tetragonal RbIn9As8Te2 (I-4m2) was studied in r2SCAN+rVV10, where its atomic volume equals 29.9 A^3/atom.